compound & system & theory & remark & ΔE of dissociation at 0 K [eV] \\
\hline
dissociation of SiH$_{3}$Br⁻ into SiH$_{2}$Br and H⁻ in the gas phase & - & ωB97M-V//ωB97X-D3(BJ) & not checked against measurements; the ion is at best metastable & 3.08 \\
gas-phase dissociation CF3OCF=CF2⁻ → CF3O + C2F3⁻ & parent molecule: perfluoro(methyl vinyl ether) & ωB97M-V//ωB97X-D3(BJ) & not checked against measurements & 2.69 \\
gas-phase dissociation BBr3(OMe2)⁺ → BBr3 + Me2O⁺ & - & ωB97M-V//ωB97X-D3(BJ) & not checked against measurements & 1.32 \\
gas-phase dissociation AsH2(NHMe)⁺ → AsH(NHMe)⁺ + H & - & ωB97M-V//ωB97X-D3(BJ) & not checked against measurements & 1.65 \\
gas-phase dissociation V(NMe2)2⁺ → V(NMe2) + NMe2⁺ & - & ωB97M-V//ωB97X-D3(BJ) & not checked against measurements; a ground state's spin is unsure; the ion is taken intact, though it has a lower isomer & 5.89 \\
gas-phase dissociation InMe2(nBu)⁺ → InMe(nBu)⁺ + CH3 & - & ωB97M-V//ωB97X-D3(BJ) & not checked against measurements & 0.78 \\
gas-phase dissociation Mo(C4H6)(CO)2⁺ → Mo(CO)2⁺ + 1,3-C4H6 & ligand: butadiene & ωB97M-V//ωB97X-D3(BJ) & not checked against measurements; far from the other functionals; a ground state's spin is unsure & 2.67 \\
dissociation of WHCl$_{3}$⁻ into WCl$_{3}$ and H⁻ in the gas phase & - & ωB97M-V//ωB97X-D3(BJ) & not checked against measurements & 4.00 \\